{"compound": "wurtzite-structure ZnO containing 25 at.% lithium and 25 at.% gallium relative to total cations", "system": "cell and ions relaxed to zero stress, single Zn₂₄Li₁₂Ga₁₂O₄₈ SQS cell", "method": "r2SCAN+rVV10", "mean wurtzite u value": 0.3799}